Calculated properties

## actinium thallium oxide (AcTl₂O) (space group #129)
r²SCAN+rVV10 results
free-carrier plasma energy without interband screening: 4.95 eV
smallest principal Drude plasma energy ħω_p: 0.62 eV
lowest plasmon frequency: 9.73 eV
−ε_1/ε_2 at 633 nm: 0.04
total solar absorptance of an opaque surface: 37 %
visible light transmittance of a 10 nm film: 29 %

## intermetallic Ba₂Ir₄In₁₃ (space group #36)
r2SCAN results
free-carrier plasma energy without interband screening: 2.64 eV
smallest principal Drude plasma energy ħω_p: 1.39 eV
lowest plasmon frequency: 11.89 eV
total solar absorptance of an opaque surface: 45 %
visible light transmittance of a 10 nm film: 23 %
hyperbolic bandwidth: 0.00 eV

## niobium zinc carbide (Nb₃ZnC₂) (space group #194)
r2SCAN results
free-carrier plasma energy without interband screening: 3.18 eV
smallest principal Drude plasma energy ħω_p: 2.57 eV
lowest plasmon frequency: 18.05 eV
total solar absorptance of an opaque surface: 42 %
visible light transmittance of a 10 nm film: 19 %
hyperbolic bandwidth: 0.00 eV

## intermetallic TiNbPd (space group #164)
r2SCAN results
free-carrier plasma energy without interband screening: 4.31 eV
smallest principal Drude plasma energy ħω_p: 3.76 eV
lowest plasmon frequency: 9.49 eV
−ε_1/ε_2 at 633 nm: 0.29
total solar absorptance of an opaque surface: 33 %
visible light transmittance of a 10 nm film: 14 %

## Pt7AlSi2 (space group I4/mmm)
r2SCAN results
free-carrier plasma energy without interband screening: 4.14 eV
smallest principal Drude plasma energy ħω_p: 3.98 eV
lowest plasmon frequency: 19.72 eV
−ε_1/ε_2 at 633 nm: 0.01
total solar absorptance of an opaque surface: 39 %
visible light transmittance of a 10 nm film: 17 %

## intermetallic Mg₅Ga₃ (space group #65)
r2SCAN results
free-carrier plasma energy without interband screening: 7.02 eV
smallest principal Drude plasma energy ħω_p: 6.73 eV
lowest plasmon frequency: 12.72 eV
−ε_1/ε_2 at 633 nm: 0.95
total solar absorptance of an opaque surface: 19 %
visible light transmittance of a 10 nm film: 13 %

## Sc6RuGa5 (space group Cmmm)
r2SCAN results
free-carrier plasma energy without interband screening: 2.27 eV
smallest principal Drude plasma energy ħω_p: 2.00 eV
lowest plasmon frequency: 14.45 eV
total solar absorptance of an opaque surface: 43 %
visible light transmittance of a 10 nm film: 20 %
hyperbolic bandwidth: 0.00 eV

## intermetallic Ta₂FeCo (space group #38)
r2SCAN results
free-carrier plasma energy without interband screening: 4.07 eV
smallest principal Drude plasma energy ħω_p: 2.87 eV
lowest plasmon frequency: 18.99 eV
total solar absorptance of an opaque surface: 41 %
visible light transmittance of a 10 nm film: 15 %
hyperbolic bandwidth: 0.00 eV

## Ta2Ru3Pd3 (space group Pmmm)
r2SCAN results
free-carrier plasma energy without interband screening: 4.89 eV
smallest principal Drude plasma energy ħω_p: 3.90 eV
lowest plasmon frequency: 9.78 eV
total solar absorptance of an opaque surface: 38 %
visible light transmittance of a 10 nm film: 10 %
hyperbolic bandwidth: 0.00 eV

## LaNi9Ge2 (space group I41/amd)
r2SCAN results
free-carrier plasma energy without interband screening: 2.69 eV
smallest principal Drude plasma energy ħω_p: 2.10 eV
lowest plasmon frequency: 14.28 eV
−ε_1/ε_2 at 633 nm: 0.52
total solar absorptance of an opaque surface: 34 %
visible light transmittance of a 10 nm film: 23 %

## platinum silver boride (Pt₉Ag₃B₅) (space group #189)
r2SCAN results
free-carrier plasma energy without interband screening: 3.63 eV
smallest principal Drude plasma energy ħω_p: 2.38 eV
lowest plasmon frequency: 20.21 eV
−ε_1/ε_2 at 633 nm: 0.02
total solar absorptance of an opaque surface: 41 %
visible light transmittance of a 10 nm film: 22 %

## lithium nickel germanide (Li₃Ni₄Ge₄) (space group #217)
r2SCAN results
free-carrier plasma energy without interband screening: 3.60 eV
lowest plasmon frequency: 14.79 eV
total solar absorptance of an opaque surface: 45 %
visible light transmittance of a 10 nm film: 23 %
mean interband ε″ (800–2500 nm): 27

## calcium gallium silicide (Ca₃Ga₂Si₂) (space group #12)
r2SCAN results
free-carrier plasma energy without interband screening: 2.99 eV
smallest principal Drude plasma energy ħω_p: 2.05 eV
lowest plasmon frequency: 13.18 eV
total solar absorptance of an opaque surface: 55 %
visible light transmittance of a 10 nm film: 35 %
hyperbolic bandwidth: 0.24 eV

## NbMnCo4 (space group F-43m)
r2SCAN results
free-carrier plasma energy without interband screening: 3.53 eV
lowest plasmon frequency: 9.58 eV
−ε_1/ε_2 at 633 nm: 0.07
total solar absorptance of an opaque surface: 38 %
visible light transmittance of a 10 nm film: 19 %
mean interband ε″ (800–2500 nm): 55

## Pd3AuSb6Te2 (space group R-3)
r2SCAN results
free-carrier plasma energy without interband screening: 3.88 eV
smallest principal Drude plasma energy ħω_p: 3.80 eV
lowest plasmon frequency: 16.26 eV
−ε_1/ε_2 at 633 nm: 0.02
total solar absorptance of an opaque surface: 38 %
visible light transmittance of a 10 nm film: 16 %

## Ba4Au3Bi (space group I4/mmm)
r2SCAN results
free-carrier plasma energy without interband screening: 2.79 eV
smallest principal Drude plasma energy ħω_p: 2.61 eV
lowest plasmon frequency: 9.12 eV
−ε_1/ε_2 at 633 nm: 0.08
total solar absorptance of an opaque surface: 55 %
visible light transmittance of a 10 nm film: 36 %

## intermetallic CoGaSn (space group #216)
r2SCAN results
free-carrier plasma energy without interband screening: 6.39 eV
lowest plasmon frequency: 15.43 eV
total solar absorptance of an opaque surface: 39 %
visible light transmittance of a 10 nm film: 26 %
mean interband ε″ (800–2500 nm): 17

## LiZr3In4 (space group P4/mmm)
r2SCAN results
free-carrier plasma energy without interband screening: 4.49 eV
smallest principal Drude plasma energy ħω_p: 3.06 eV
lowest plasmon frequency: 13.99 eV
total solar absorptance of an opaque surface: 46 %
visible light transmittance of a 10 nm film: 24 %
hyperbolic bandwidth: 0.00 eV

## B2 TiRh (space group Pm-3m)
r2SCAN results
free-carrier plasma energy without interband screening: 6.21 eV
lowest plasmon frequency: 10.81 eV
total solar absorptance of an opaque surface: 44 %
visible light transmittance of a 10 nm film: 32 %
mean interband ε″ (800–2500 nm): 15

## magnesium zinc chromium oxide (Mg₆ZnCrO₈) (space group #123)
r²SCAN+U results
free-carrier plasma energy without interband screening: 1.85 eV
smallest principal Drude plasma energy ħω_p: 0.72 eV
lowest plasmon frequency: 1.45 eV
width of the transparency window above the plasmon: 4.34 eV
total solar absorptance of an opaque surface: 82 %
visible light transmittance of a 10 nm film: 98 %

## intermetallic WIr₂ (space group #63)
r2SCAN results
free-carrier plasma energy without interband screening: 5.50 eV
smallest principal Drude plasma energy ħω_p: 5.03 eV
lowest plasmon frequency: 14.31 eV
total solar absorptance of an opaque surface: 34 %
visible light transmittance of a 10 nm film: 13 %
hyperbolic bandwidth: 0.00 eV

## Cu₂LaGeN (space group #63)
r2SCAN results
free-carrier plasma energy without interband screening: 4.55 eV
smallest principal Drude plasma energy ħω_p: 3.98 eV
lowest plasmon frequency: 14.48 eV
−ε_1/ε_2 at 633 nm: 0.17
total solar absorptance of an opaque surface: 47 %
visible light transmittance of a 10 nm film: 49 %

## cobalt palladium telluride (CoPd₂Te₆) (space group #162)
r²SCAN+rVV10 results
free-carrier plasma energy without interband screening: 4.35 eV
smallest principal Drude plasma energy ħω_p: 3.83 eV
lowest plasmon frequency: 18.20 eV
−ε_1/ε_2 at 633 nm: 0.39
total solar absorptance of an opaque surface: 35 %
visible light transmittance of a 10 nm film: 22 %

## LaPt10Bi (space group Pmmm)
r2SCAN results
free-carrier plasma energy without interband screening: 4.18 eV
smallest principal Drude plasma energy ħω_p: 3.66 eV
lowest plasmon frequency: 21.87 eV
−ε_1/ε_2 at 633 nm: 0.25
total solar absorptance of an opaque surface: 34 %
visible light transmittance of a 10 nm film: 18 %

## lanthanum magnesium palladium arsenide (La₂MgPd₄As₃) (space group #115)
r2SCAN results
free-carrier plasma energy without interband screening: 2.96 eV
smallest principal Drude plasma energy ħω_p: 2.51 eV
lowest plasmon frequency: 13.09 eV
total solar absorptance of an opaque surface: 50 %
visible light transmittance of a 10 nm film: 33 %
hyperbolic bandwidth: 0.00 eV

## intermetallic La₂ScSn (space group #123)
r2SCAN results
free-carrier plasma energy without interband screening: 2.89 eV
smallest principal Drude plasma energy ħω_p: 2.32 eV
lowest plasmon frequency: 12.31 eV
−ε_1/ε_2 at 633 nm: 0.21
total solar absorptance of an opaque surface: 42 %
visible light transmittance of a 10 nm film: 28 %

## nickel ruthenium germanide (Ni₃RuGe₂) (space group #26)
r2SCAN results
free-carrier plasma energy without interband screening: 2.05 eV
smallest principal Drude plasma energy ħω_p: 1.64 eV
lowest plasmon frequency: 20.76 eV
total solar absorptance of an opaque surface: 44 %
visible light transmittance of a 10 nm film: 23 %
hyperbolic bandwidth: 0.00 eV

## intermetallic CaPdAu₃ (space group #63)
r2SCAN results
free-carrier plasma energy without interband screening: 4.26 eV
smallest principal Drude plasma energy ħω_p: 3.81 eV
lowest plasmon frequency: 8.87 eV
−ε_1/ε_2 at 633 nm: 0.32
total solar absorptance of an opaque surface: 40 %
visible light transmittance of a 10 nm film: 31 %

## niobium tungsten molybdenum sulfide (NbW₂MoS₈) (space group #25)
r²SCAN+rVV10 results
free-carrier plasma energy without interband screening: 1.68 eV
smallest principal Drude plasma energy ħω_p: 0.92 eV
lowest plasmon frequency: 9.21 eV
interband absorption onset energy: 0.35 eV
total solar absorptance of an opaque surface: 68 %
visible light transmittance of a 10 nm film: 50 %

## intermetallic CaPt₄Zn₄ (space group #137)
r2SCAN results
free-carrier plasma energy without interband screening: 4.18 eV
smallest principal Drude plasma energy ħω_p: 3.48 eV
lowest plasmon frequency: 11.45 eV
−ε_1/ε_2 at 633 nm: 0.12
total solar absorptance of an opaque surface: 39 %
visible light transmittance of a 10 nm film: 27 %

## intermetallic Pd₂PtIn (space group #59)
r2SCAN results
free-carrier plasma energy without interband screening: 4.91 eV
smallest principal Drude plasma energy ħω_p: 4.67 eV
−ε_1/ε_2 at 633 nm: 0.42
total solar absorptance of an opaque surface: 36 %
visible light transmittance of a 10 nm film: 26 %
hyperbolic bandwidth: 0.00 eV

## Sr3Pd2Au (space group Cmmm)
r2SCAN results
free-carrier plasma energy without interband screening: 4.38 eV
smallest principal Drude plasma energy ħω_p: 4.18 eV
lowest plasmon frequency: 9.82 eV
−ε_1/ε_2 at 633 nm: 0.35
total solar absorptance of an opaque surface: 44 %
visible light transmittance of a 10 nm film: 36 %